Relaxed structures from a DFT study of interstitial N at the Si core of the Frank partial of vacancy type in SiC (P63mc)

They can include metastable forms and reference structures, such as a clean host or a free molecule. Learned potentials proposed many of the starting structures, and made any amorphous part.

The defect in the perfect supercell (C384NSi384, net moment 1 μB), relaxed in r2SCAN:
769
Lattice="15.992 -20.1532 0 15.992 20.1532 0 0 0 12.3107" pbc="T T T"
C 16.005 -18.343 0.034
Si 17.783 -17.653 0.025
C 17.768 -15.75 0.015
Si 15.996 -15.12 0.014
C 10.662 -13.228 0.001
C 15.994 -13.23 0.008
C 21.328 -13.217 0.002
Si 14.216 -12.598 0.005
Si 19.548 -12.593 0.005
C 8.884 -10.702 0
C 14.215 -10.703 0.003
C 19.546 -10.699 0.003
Si 10.661 -10.078 0.001
Si 15.992 -10.077 0.004
Si 21.323 -10.075 0.001
C 10.66 -8.189 0.001
C 15.991 -8.189 0.002
C 21.322 -8.188 -0.001
Si 7.105 -7.556 0
Si 12.437 -7.558 0.002
Si 17.768 -7.557 0.001
C 7.103 -5.66 0.002
C 12.437 -5.663 0.001
C 17.768 -5.663 -0.001
Si 5.325 -5.034 0
Si 10.66 -5.039 0.002
Si 15.991 -5.039 0
C 10.661 -3.15 0.003
C 15.992 -3.151 0
C 5.318 -3.143 0.006
Si 3.531 -2.508 0.013
Si 8.884 -2.519 0.005
Si 14.215 -2.52 0.002
C 3.541 -0.606 0.039
C 8.89 -0.624 0.007
C 14.217 -0.626 0.002
Si 5.337 0.007 0.015
Si 10.666 -0.001 0.004
Si 15.994 -0.002 0
C 5.343 1.898 0.014
C 10.667 1.888 0.004
C 15.994 1.886 0
Si 7.119 2.524 0.006
Si 12.443 2.518 0.002
Si 28.43 2.514 0.001
C 7.115 4.418 0.005
C 12.441 4.412 0
C 23.1 4.413 -0.001
C 28.43 4.41 0.005
Si 10.665 5.036 0.002
Si 26.654 5.036 0.001
Si 5.342 5.051 0.005
C 10.662 6.924 0
Si 8.886 7.558 0.001
Si 24.877 7.557 0
C 8.884 9.452 -0.001
N 16.573 19.057 1.012
Si 16.811 17.44 1.415
C 15.109 -15.749 1.548
Si 13.33 -15.12 1.543
Si 18.666 -15.11 1.55
C 13.328 -13.229 1.543
C 18.66 -13.222 1.544
Si 11.551 -12.597 1.54
Si 16.882 -12.594 1.545
C 11.55 -10.702 1.54
C 16.88 -10.7 1.542
C 22.212 -10.697 1.54
Si 7.995 -10.077 1.538
Si 13.326 -10.077 1.541
Si 18.657 -10.076 1.542
C 7.994 -8.188 1.538
C 13.325 -8.189 1.54
C 18.656 -8.188 1.54
C 23.987 -8.188 1.535
Si 9.771 -7.557 1.54
Si 15.102 -7.557 1.54
Si 20.433 -7.557 1.538
Si 25.764 -7.559 1.532
C 9.771 -5.662 1.54
C 15.102 -5.663 1.539
C 20.433 -5.663 1.536
C 25.763 -5.664 1.529
Si 7.994 -5.038 1.541
Si 13.326 -5.039 1.54
Si 18.656 -5.039 1.537
Si 23.986 -5.04 1.532
C 2.645 -3.157 1.537
C 13.327 -3.151 1.54
C 18.656 -3.151 1.537
C 23.986 -3.152 1.532
C 29.318 -3.151 1.523
C 7.995 -3.149 1.543
Si 6.217 -2.516 1.545
Si 11.551 -2.52 1.542
Si 16.88 -2.52 1.539
Si 22.209 -2.52 1.534
Si 27.541 -2.521 1.526
C 11.554 -0.625 1.543
C 16.881 -0.626 1.539
C 22.209 -0.626 1.535
C 27.547 -0.626 1.532
Si 8.007 0.003 1.547
Si 13.33 -0.002 1.541
Si 18.657 -0.002 1.537
Si 23.986 -0.002 1.534
Si 29.33 -0.006 1.518
C 8.006 1.892 1.547
C 13.33 1.886 1.54
C 18.658 1.886 1.537
C 23.988 1.887 1.536
C 29.322 1.882 1.54
Si 9.781 2.52 1.544
Si 15.106 2.517 1.539
Si 20.434 2.518 1.536
Si 25.765 2.518 1.537
C 9.778 4.415 1.542
C 15.106 4.411 1.538
C 20.435 4.412 1.537
C 25.765 4.413 1.539
Si 8.003 5.042 1.544
Si 13.329 5.035 1.539
Si 18.658 5.035 1.537
Si 23.988 5.037 1.538
C 7.999 6.929 1.542
C 13.327 6.923 1.537
C 18.658 6.923 1.536
C 23.988 6.926 1.538
Si 6.222 7.563 1.543
Si 11.55 7.554 1.538
Si 16.881 7.552 1.536
Si 22.211 7.556 1.537
C 11.548 9.448 1.536
C 16.88 9.446 1.534
C 22.211 9.451 1.537
Si 7.996 10.077 1.538
Si 13.325 10.069 1.534
Si 18.657 10.07 1.535
C 13.322 11.955 1.53
C 18.657 11.957 1.534
Si 15.099 12.579 1.531
Si 20.433 12.592 1.536
C 15.098 14.469 1.524
C 20.433 14.487 1.538
Si 13.326 15.108 1.526
Si 18.656 15.1 1.534
Si 15.108 -17.651 1.563
C 6.231 -0.619 1.553
Si 2.856 0.114 1.644
C 2.731 1.974 1.573
Si 4.489 2.57 1.557
C 4.466 4.449 1.55
C 1.149 -0.301 1.984
C 15.998 16.992 3.05
C 15.981 -18.176 3.149
Si 17.784 -17.599 3.109
C 17.776 -15.715 3.096
Si 15.992 -15.11 3.092
C 10.661 -13.226 3.079
C 15.991 -13.222 3.084
C 21.328 -13.215 3.087
Si 14.214 -12.593 3.082
Si 19.548 -12.591 3.084
C 8.884 -10.701 3.077
C 14.214 -10.699 3.08
C 19.546 -10.697 3.081
Si 10.66 -10.076 3.078
Si 15.991 -10.076 3.081
Si 21.323 -10.075 3.08
C 10.66 -8.188 3.078
C 15.991 -8.188 3.079
C 21.322 -8.187 3.077
Si 7.106 -7.557 3.078
Si 12.437 -7.557 3.079
Si 17.768 -7.557 3.078
Si 23.098 -7.557 3.074
C 7.106 -5.662 3.079
C 12.437 -5.663 3.079
C 17.767 -5.663 3.077
C 23.097 -5.663 3.071
Si 5.329 -5.037 3.078
Si 10.661 -5.039 3.079
Si 15.991 -5.04 3.078
Si 21.321 -5.039 3.074
Si 26.652 -5.04 3.067
C 10.662 -3.151 3.081
C 15.992 -3.151 3.078
C 21.321 -3.151 3.073
C 26.652 -3.151 3.065
C 5.328 -3.149 3.08
Si 3.55 -2.507 3.079
Si 8.886 -2.519 3.082
Si 14.215 -2.52 3.079
Si 19.544 -2.52 3.075
Si 24.875 -2.52 3.069
C 8.893 -0.623 3.087
C 14.217 -0.626 3.08
C 19.545 -0.626 3.076
C 24.876 -0.625 3.071
C 30.241 -0.605 3.07
Si 5.395 0.01 3.122
Si 10.668 -0.001 3.083
Si 15.993 -0.002 3.078
Si 21.321 -0.002 3.074
Si 26.654 -0.001 3.068
C 5.358 1.903 3.097
C 10.668 1.888 3.083
C 15.994 1.886 3.077
C 21.322 1.887 3.075
C 26.654 1.888 3.075
Si 7.128 2.529 3.092
Si 12.443 2.518 3.08
Si 17.77 2.517 3.076
Si 23.099 2.519 3.074
Si 28.431 2.52 3.08
C 7.119 4.422 3.086
C 12.442 4.412 3.078
C 17.77 4.411 3.076
C 23.1 4.413 3.076
C 28.432 4.415 3.083
Si 10.666 5.037 3.08
Si 15.994 5.034 3.076
Si 21.323 5.036 3.076
Si 26.654 5.038 3.078
Si 5.344 5.055 3.091
C 10.663 6.926 3.078
C 15.993 6.922 3.075
C 21.323 6.925 3.076
Si 8.887 7.559 3.08
Si 14.216 7.553 3.075
Si 19.546 7.554 3.075
Si 24.876 7.557 3.077
C 14.215 9.447 3.073
C 19.546 9.448 3.074
C 8.884 9.453 3.077
Si 10.661 10.074 3.075
Si 15.992 10.068 3.072
Si 21.322 10.075 3.076
C 10.66 11.963 3.071
C 15.991 11.955 3.07
C 21.322 11.964 3.076
Si 12.437 12.592 3.069
Si 17.768 12.588 3.073
C 12.436 14.487 3.064
C 17.767 14.482 3.074
Si 15.988 15.098 3.067
Si 14.234 17.644 3.053
C 3.653 -0.612 3.158
Si 15.982 -20.034 3.28
C 15.095 -15.703 4.644
Si 13.319 -15.101 4.626
Si 18.663 -15.103 4.632
C 13.322 -13.217 4.621
C 18.66 -13.218 4.626
Si 11.546 -12.591 4.618
Si 16.881 -12.591 4.624
C 11.547 -10.698 4.618
C 16.88 -10.697 4.62
C 22.212 -10.697 4.62
Si 7.995 -10.077 4.616
Si 13.325 -10.075 4.619
Si 18.657 -10.075 4.62
C 7.995 -8.188 4.616
C 13.325 -8.187 4.618
C 18.656 -8.187 4.617
C 23.987 -8.188 4.613
Si 9.772 -7.557 4.617
Si 15.103 -7.557 4.618
Si 20.433 -7.557 4.615
Si 25.763 -7.559 4.609
C 9.773 -5.663 4.618
C 15.103 -5.663 4.617
C 20.432 -5.663 4.613
C 25.762 -5.664 4.605
Si 7.996 -5.039 4.618
Si 13.326 -5.04 4.618
Si 18.656 -5.039 4.615
Si 23.985 -5.04 4.609
C 7.999 -3.151 4.621
C 13.327 -3.151 4.618
C 18.656 -3.151 4.614
C 23.985 -3.151 4.607
C 2.665 -3.14 4.616
C 29.323 -3.146 4.593
Si 6.224 -2.518 4.622
Si 11.551 -2.52 4.62
Si 16.88 -2.52 4.616
Si 22.209 -2.52 4.611
Si 27.544 -2.519 4.601
C 11.555 -0.625 4.622
C 16.881 -0.626 4.616
C 22.209 -0.625 4.611
C 27.544 -0.623 4.606
Si 8.022 0.002 4.636
Si 13.33 -0.002 4.619
Si 18.657 -0.002 4.614
Si 23.985 -0.001 4.609
Si 29.318 0.007 4.611
C 2.675 1.898 4.639
C 8.011 1.891 4.629
C 13.331 1.886 4.619
C 18.658 1.886 4.614
C 23.987 1.888 4.612
C 29.316 1.898 4.624
Si 4.456 2.528 4.632
Si 9.784 2.521 4.624
Si 15.106 2.517 4.617
Si 20.434 2.518 4.614
Si 25.763 2.52 4.613
C 4.448 4.423 4.626
C 9.78 4.415 4.621
C 15.106 4.411 4.615
C 20.435 4.412 4.614
C 25.765 4.415 4.616
Si 8.004 5.042 4.624
Si 13.329 5.035 4.617
Si 18.658 5.035 4.614
Si 23.988 5.038 4.615
C 7.999 6.93 4.621
C 13.328 6.923 4.615
C 18.658 6.923 4.614
C 23.988 6.926 4.616
Si 6.223 7.564 4.624
Si 11.551 7.555 4.616
Si 16.881 7.553 4.613
Si 22.211 7.557 4.615
C 11.55 9.45 4.614
C 16.881 9.446 4.611
C 22.211 9.452 4.615
Si 7.997 10.077 4.616
Si 13.326 10.071 4.611
Si 18.657 10.072 4.613
C 13.325 11.959 4.607
C 18.657 11.961 4.612
Si 15.101 12.588 4.607
Si 20.432 12.596 4.614
C 15.099 14.482 4.603
C 20.432 14.492 4.616
Si 13.325 15.115 4.6
Si 18.655 15.118 4.612
Si 16.882 17.644 4.6
Si 15.088 -17.581 4.662
C 0.906 -0.614 4.719
C 6.26 -0.622 4.651
Si 2.69 0.008 4.66
C 23.096 -5.664 6.147
Si 26.65 -5.041 6.142
C 21.32 -3.151 6.149
C 26.65 -3.152 6.138
Si 24.873 -2.52 6.144
C 24.872 -0.625 6.146
C 30.204 -0.622 6.149
Si 21.319 -0.002 6.15
Si 26.647 -0.001 6.144
C 14.216 9.447 6.15
Si 15.993 10.07 6.149
C 10.659 11.962 6.148
C 15.992 11.958 6.145
Si 12.436 12.592 6.144
Si 17.767 12.593 6.149
C 12.434 14.487 6.137
C 17.766 14.49 6.149
Si 15.988 15.111 6.14
C 15.988 16.999 6.132
Si 14.213 17.633 6.137
Si 15.989 -20.145 6.202
C 15.987 -18.251 6.181
Si 17.769 -17.626 6.176
C 17.769 -15.731 6.168
Si 15.992 -15.098 6.175
C 10.659 -13.224 6.157
C 15.994 -13.215 6.167
C 21.325 -13.223 6.162
Si 14.214 -12.59 6.161
Si 19.548 -12.591 6.164
C 8.883 -10.7 6.155
C 14.214 -10.697 6.159
C 19.546 -10.697 6.16
Si 10.66 -10.075 6.157
Si 15.992 -10.075 6.16
Si 21.323 -10.075 6.158
C 10.66 -8.188 6.157
C 15.991 -8.188 6.158
C 21.321 -8.187 6.154
Si 7.106 -7.557 6.155
Si 12.437 -7.557 6.157
Si 17.768 -7.557 6.156
Si 23.098 -7.557 6.151
C 7.106 -5.662 6.157
C 12.438 -5.663 6.157
C 17.768 -5.663 6.154
Si 5.329 -5.038 6.156
Si 10.661 -5.04 6.157
Si 15.991 -5.039 6.156
Si 21.32 -5.039 6.151
C 10.663 -3.152 6.159
C 15.992 -3.151 6.155
C 5.332 -3.148 6.159
Si 3.556 -2.516 6.16
Si 8.888 -2.519 6.161
Si 14.215 -2.52 6.157
Si 19.544 -2.52 6.152
C 3.572 -0.621 6.188
C 8.901 -0.625 6.172
C 14.217 -0.626 6.158
C 19.544 -0.626 6.152
Si 5.347 0.002 6.176
Si 10.672 -0.001 6.165
Si 15.993 -0.002 6.156
C 5.339 1.891 6.17
C 10.669 1.888 6.162
C 15.994 1.886 6.155
C 21.322 1.887 6.152
C 26.648 1.889 6.153
Si 7.116 2.522 6.166
Si 12.444 2.518 6.159
Si 17.77 2.517 6.154
Si 23.098 2.519 6.151
Si 28.422 2.524 6.159
C 7.112 4.416 6.162
C 12.442 4.412 6.156
C 17.771 4.411 6.153
C 23.099 4.414 6.154
C 28.426 4.419 6.162
Si 5.335 5.042 6.165
Si 10.666 5.037 6.159
Si 15.994 5.034 6.154
Si 21.323 5.037 6.153
Si 26.65 5.041 6.157
C 10.663 6.925 6.156
C 15.993 6.922 6.152
C 21.323 6.925 6.154
Si 8.887 7.558 6.158
Si 14.216 7.553 6.153
Si 19.546 7.555 6.153
Si 24.875 7.559 6.155
C 19.546 9.449 6.151
C 8.885 9.452 6.155
Si 10.661 10.074 6.152
Si 21.322 10.075 6.153
C 21.322 11.965 6.153
Si 15.097 -17.623 7.711
C 15.1 -15.731 7.709
Si 13.323 -15.11 7.701
Si 18.659 -15.113 7.707
C 13.325 -13.223 7.699
C 18.659 -13.224 7.703
Si 11.548 -12.594 7.696
Si 16.882 -12.592 7.705
C 11.549 -10.7 7.696
C 16.881 -10.698 7.7
C 22.211 -10.7 7.696
Si 7.995 -10.077 7.694
Si 13.326 -10.076 7.697
Si 18.657 -10.075 7.699
C 7.995 -8.188 7.695
C 13.325 -8.188 7.697
C 18.656 -8.187 7.695
C 23.985 -8.189 7.69
Si 9.771 -7.557 7.696
Si 15.102 -7.557 7.696
Si 20.433 -7.556 7.693
Si 25.762 -7.56 7.686
C 9.772 -5.663 7.696
C 15.103 -5.663 7.695
C 20.433 -5.662 7.691
C 25.759 -5.666 7.68
Si 7.995 -5.039 7.696
Si 13.326 -5.04 7.696
Si 18.656 -5.039 7.693
Si 23.984 -5.04 7.685
C 2.662 -3.15 7.693
C 13.327 -3.152 7.697
C 18.656 -3.151 7.692
C 23.982 -3.152 7.683
C 29.309 -3.157 7.67
C 7.997 -3.15 7.699
Si 6.22 -2.518 7.701
Si 11.551 -2.52 7.698
Si 16.88 -2.52 7.694
Si 22.207 -2.52 7.687
Si 27.533 -2.523 7.678
C 0.891 -0.63 7.697
C 6.228 -0.623 7.714
C 11.557 -0.626 7.702
C 16.881 -0.626 7.694
C 22.205 -0.626 7.687
C 27.529 -0.626 7.681
Si 2.668 -0.002 7.716
Si 8.004 0 7.707
Si 13.332 -0.002 7.698
Si 18.657 -0.002 7.692
Si 23.979 -0.001 7.684
Si 29.303 -0.001 7.679
C 2.667 1.888 7.711
C 8.002 1.889 7.704
C 13.331 1.886 7.697
C 18.658 1.886 7.692
C 23.984 1.888 7.69
C 29.312 1.891 7.695
Si 4.445 2.52 7.707
Si 9.779 2.519 7.7
Si 15.107 2.517 7.695
Si 20.435 2.517 7.691
Si 25.759 2.52 7.691
C 4.444 4.416 7.703
C 9.776 4.413 7.697
C 15.106 4.411 7.693
C 20.436 4.412 7.692
C 25.763 4.415 7.695
Si 8 5.038 7.7
Si 13.33 5.035 7.694
Si 18.659 5.035 7.692
Si 23.986 5.038 7.693
C 7.998 6.927 7.697
C 13.328 6.923 7.692
C 18.659 6.922 7.691
C 23.987 6.927 7.694
Si 6.221 7.559 7.699
Si 11.551 7.555 7.694
Si 16.882 7.551 7.69
Si 22.211 7.557 7.693
C 11.549 9.449 7.691
C 16.882 9.444 7.686
C 22.21 9.452 7.692
Si 7.995 10.076 7.693
Si 13.326 10.07 7.688
Si 18.657 10.072 7.689
C 13.323 11.957 7.683
C 18.656 11.962 7.688
Si 15.1 12.585 7.68
Si 20.433 12.595 7.692
C 15.096 14.478 7.671
C 20.431 14.491 7.693
Si 13.32 15.107 7.676
Si 18.653 15.113 7.69
Si 16.873 17.628 7.675
C 15.987 -18.268 9.242
Si 17.767 -17.637 9.248
C 17.77 -15.741 9.245
Si 15.993 -15.119 9.248
C 10.661 -13.227 9.235
C 15.992 -13.229 9.243
C 21.324 -13.226 9.239
Si 14.215 -12.596 9.238
Si 19.547 -12.595 9.241
C 8.884 -10.701 9.233
C 14.215 -10.701 9.236
C 19.546 -10.701 9.238
Si 10.66 -10.077 9.235
Si 15.992 -10.076 9.238
Si 21.323 -10.076 9.235
C 10.66 -8.188 9.235
C 15.991 -8.188 9.236
C 21.321 -8.188 9.232
Si 7.106 -7.557 9.233
Si 12.437 -7.558 9.235
Si 17.768 -7.557 9.234
Si 23.098 -7.558 9.229
C 7.105 -5.662 9.235
C 12.437 -5.663 9.235
C 17.768 -5.663 9.232
C 23.097 -5.663 9.226
Si 5.327 -5.038 9.234
Si 10.66 -5.039 9.235
Si 15.991 -5.04 9.234
Si 21.321 -5.039 9.229
Si 26.645 -5.044 9.217
C 10.661 -3.151 9.237
C 15.992 -3.151 9.233
C 21.321 -3.151 9.228
C 26.64 -3.156 9.213
C 5.328 -3.149 9.238
Si 3.549 -2.519 9.237
Si 8.884 -2.519 9.239
Si 14.216 -2.52 9.235
Si 19.544 -2.52 9.231
Si 24.867 -2.521 9.22
C 8.889 -0.625 9.244
C 14.219 -0.626 9.236
C 19.545 -0.626 9.231
C 24.859 -0.626 9.22
C 30.188 -0.63 9.207
Si 5.331 0 9.249
Si 10.666 -0.002 9.239
Si 15.994 -0.003 9.234
Si 21.321 -0.002 9.229
Si 26.63 -0.002 9.214
Si 31.969 -0.005 9.191
C 5.333 1.889 9.246
C 10.666 1.887 9.238
C 15.995 1.886 9.233
C 21.322 1.886 9.23
C 26.647 1.888 9.228
Si 7.112 2.52 9.242
Si 12.443 2.517 9.235
Si 17.771 2.517 9.232
Si 23.098 2.518 9.23
Si 28.424 2.522 9.231
C 7.11 4.415 9.239
C 12.441 4.411 9.233
C 17.771 4.411 9.231
C 23.099 4.413 9.232
C 28.428 4.415 9.238
Si 5.333 5.039 9.242
Si 10.665 5.036 9.235
Si 15.994 5.034 9.231
Si 21.323 5.036 9.231
Si 26.651 5.038 9.235
C 10.663 6.924 9.232
C 15.993 6.922 9.23
C 21.323 6.925 9.231
Si 8.886 7.557 9.235
Si 14.216 7.552 9.23
Si 19.546 7.554 9.23
Si 24.876 7.558 9.233
C 14.214 9.445 9.227
C 19.546 9.448 9.228
C 8.883 9.451 9.232
Si 10.659 10.072 9.229
Si 15.993 10.064 9.223
Si 21.322 10.075 9.231
C 15.992 11.947 9.216
C 10.656 11.959 9.225
C 21.321 11.964 9.231
Si 12.432 12.585 9.22
Si 17.766 12.589 9.226
C 12.426 14.478 9.211
C 17.763 14.485 9.227
Si 15.979 15.095 9.209
C 15.976 16.982 9.196
Si 14.201 17.623 9.207
C 3.554 -0.625 9.257
C 29.292 -3.171 10.735
Si 27.524 -2.528 10.749
C 0.869 -0.649 10.678
C 27.502 -0.632 10.744
Si 29.262 -0.007 10.725
Si 15.092 12.563 10.748
C 15.079 14.438 10.727
Si 13.313 15.095 10.746
Si 16.86 17.6 10.732
Si 15.104 -17.655 10.789
C 15.107 -15.756 10.79
Si 13.328 -15.122 10.779
Si 18.657 -15.119 10.785
C 13.329 -13.232 10.776
C 18.658 -13.229 10.781
Si 11.551 -12.598 10.774
Si 16.881 -12.597 10.78
C 11.55 -10.703 10.773
C 16.881 -10.702 10.776
C 22.212 -10.698 10.773
Si 7.995 -10.077 10.772
Si 13.326 -10.078 10.775
Si 18.657 -10.076 10.775
C 7.994 -8.188 10.772
C 13.326 -8.189 10.774
C 18.656 -8.188 10.773
C 23.986 -8.189 10.768
Si 9.771 -7.557 10.773
Si 15.102 -7.558 10.774
Si 20.433 -7.557 10.771
Si 25.763 -7.56 10.765
C 9.771 -5.662 10.774
C 15.102 -5.663 10.773
C 20.433 -5.663 10.769
C 25.762 -5.665 10.761
Si 7.993 -5.038 10.774
Si 13.326 -5.04 10.773
Si 18.656 -5.039 10.771
Si 23.986 -5.04 10.765
C 13.327 -3.151 10.774
C 18.657 -3.151 10.77
C 23.984 -3.151 10.764
C 2.657 -3.15 10.773
C 7.993 -3.149 10.777
Si 6.213 -2.517 10.78
Si 11.55 -2.52 10.775
Si 16.88 -2.52 10.772
Si 22.208 -2.52 10.767
C 6.22 -0.621 10.787
C 11.554 -0.625 10.777
C 16.882 -0.626 10.772
C 22.208 -0.626 10.768
Si 2.645 -0.006 10.79
Si 8 0 10.781
Si 13.33 -0.002 10.774
Si 18.658 -0.002 10.771
Si 23.983 -0.002 10.766
C 2.664 1.883 10.788
C 8.002 1.889 10.779
C 13.33 1.886 10.774
C 18.659 1.886 10.77
C 23.986 1.886 10.769
C 29.31 1.883 10.768
Si 4.445 2.519 10.786
Si 9.779 2.519 10.776
Si 15.106 2.517 10.772
Si 20.435 2.517 10.77
Si 25.763 2.517 10.77
C 4.444 4.415 10.783
C 9.777 4.413 10.774
C 15.106 4.411 10.771
C 20.435 4.412 10.77
C 25.765 4.413 10.773
Si 8.001 5.039 10.775
Si 13.329 5.034 10.771
Si 18.659 5.035 10.77
Si 23.988 5.037 10.771
C 7.998 6.928 10.774
C 13.327 6.922 10.77
C 18.658 6.923 10.769
C 23.988 6.926 10.771
Si 6.222 7.562 10.774
Si 11.55 7.553 10.771
Si 16.881 7.552 10.768
Si 22.211 7.556 10.77
C 11.546 9.445 10.768
C 16.881 9.445 10.765
C 22.211 9.451 10.77
Si 7.996 10.076 10.771
Si 13.322 10.064 10.766
Si 18.657 10.069 10.766
C 13.316 11.947 10.761
C 18.657 11.957 10.764
Si 20.432 12.594 10.769
C 20.43 14.49 10.771
Si 18.651 15.109 10.769
Si 31.871 -0.085 12.131
C 30.117 -0.65 12.235
C 15.929 16.871 12.203
Si 23.098 -7.557 12.307
C 23.098 -5.663 12.304
Si 21.321 -5.039 12.307
Si 26.651 -5.042 12.3
C 21.321 -3.151 12.307
C 26.649 -3.153 12.299
Si 19.545 -2.52 12.309
Si 24.873 -2.521 12.303
C 19.545 -0.626 12.309
C 24.872 -0.626 12.306
Si 21.321 -0.002 12.308
Si 26.649 -0.005 12.302
C 21.323 1.887 12.308
C 26.653 1.885 12.308
Si 17.77 2.517 12.309
Si 23.099 2.518 12.308
C 17.77 4.411 12.309
Si 15.994 5.034 12.309
Si 21.323 5.036 12.309
C 15.993 6.922 12.308
C 21.323 6.925 12.309
Si 14.216 7.552 12.308
Si 19.546 7.554 12.308
C 14.213 9.444 12.305
C 19.546 9.448 12.307
Si 10.66 10.073 12.307
Si 15.991 10.066 12.304
Si 21.322 10.074 12.308
C 10.659 11.961 12.304
C 15.988 11.953 12.298
C 21.321 11.963 12.308
Si 12.436 12.588 12.301
Si 17.769 12.581 12.303
C 12.435 14.484 12.297
C 17.763 14.471 12.302
Si 15.962 15.033 12.256
Si 14.187 17.598 12.268
